Simulation summary

Formula & Symmetry & Functional & Result \\
\hline
Gd2Ni3 & Cmce & r2SCAN & elongation of the equilibrium shape 1.05; flatness of the equilibrium shape 1.166; share of the equilibrium shape on its main form of face 31 %; mean surface energy of the equilibrium shape 1.37 J/m²; formation energy of a 5 nm particle -0.135 eV per atom; sphericity of the equilibrium shape 0.96 \\
CaRh$_{2}$Si & P6$_{3}$/mmc & r2SCAN, harmonic & lowest optical phonon at Γ (negative if imaginary) by r2SCAN 43 cm⁻¹; highest phonon at Γ without the LO shift by r2SCAN 448 cm⁻¹; lowest phonon among the waves that double the cell (negative if imaginary) by r2SCAN 28 cm⁻¹; most imaginary phonon (negative, or 0 if there is none) by r2SCAN 0 cm⁻¹; top of the phonon spectrum by r2SCAN 448 cm⁻¹; mean phonon frequency by r2SCAN 188 cm⁻¹ \\